r²SCAN predicts that HfPt2Au in I4/mmm (under biaxial strain of +0.5% in the (001) plane) has a strain along the (001) plane normal of -0.538 %.
PET-OMat-S (machine-learned potential) gives SrMgPdGe2 in F222 a volume of 21.3 Å³ per atom.
r²SCAN predicts that Cd2Zn3Se5 in R3m has a computed band-gap energy of 1.24 eV.
GGA-PBEsol predicts that HfTiZnIn in P4mm has a (ρλ)_ab of 9.732 10⁻¹⁶ Ω m², a ρ × λ parallel to the c axis of 32.50 10⁻¹⁶ Ω m², a Voigt-Reuss-Hill Poisson ratio ν_VRH of 0.297, a longitudinal wave speed cL in a polycrystal of 4.409 km s⁻¹, a transverse elastic wave velocity in the polycrystal of 2.369 km s⁻¹ and a θD^el of 301.3 K.
WC predicts that cesium lithium sulfate (CsLiSO4) in F-43m has a computed minimum direct band gap of 5.543 eV.
GGA-PBEsol gives Cs2Rb2KNa3S4 in Fmm2 a static relative permittivity of 9.9.
PET-OMAD-S (machine-learned potential) gives Y6InBiO2 in Fm-3m (uniaxial [110] strain of +1%) (remark: without LO-TO splitting) a highest-frequency Γ mode without LO–TO splitting of 420 1/cm.
r2SCAN+SOC gives V3AgCu in I4mm a ΔHf of 0.11 eV atom⁻¹.
LAK gives SrNi2Ge in P6_3/mmc (remark: doubtful: it includes the strain energy of another functional's geometry) a ΔHf of -0.34 eV atom⁻¹.
MACE-MPA-0 (machine-learned potential) gives Nb4Li3 in P6/mmm a ΔHf of 0.32 eV atom⁻¹.
GGA-PBEsol gives Mo4InC2As in P-6m2 (same cell size and shape as V4InC2As) a density of states N(E) averaged over approximately EF ± 0.2 eV of 0.535 states/eV per atom.
PBEsol+D3(BJ) gives AlBP2 in P3m1 (under uniaxial strain of +2% in the [11-20] direction, other dimensions fixed) a strain energy Es of 3.642 meV/atom and a σ (uniaxial, tension positive) of 3.891 GPa.
GGA-PBEsol gives LiCuSe in P-6m2 a density of states N(E) averaged over approximately EF ± 0.2 eV of 0.054 states/eV per atom, a C11 of 130.8 GPa, a C12 of 103.2 GPa, a C13 of 4.36 GPa, a C33 of 59.45 GPa and a C44 of -2.17 GPa.
HSE06 predicts that Sc2HfZn in P4/mmm has a θD^el of 344.5 K.
MS-B86bl gives PtNi5 in P-6m2 (remark: doubtful: the cell isn't fully relaxed) a net spin moment of 0.65 μB/atom.
M06-SX predicts that RbHS in Cmcm (at 3 GPa) has a computed band-gap energy of 4.60 eV.